PBE+U predicts that monoclinic Rb2Fe3ZrF12 [C2/m, No. 12] has a formation energy of -3.13 eV per atom.
PBE+U predicts that cubic Eu12Fe6Au [Im-3, No. 204] has a formation energy of 0.21 eV per atom.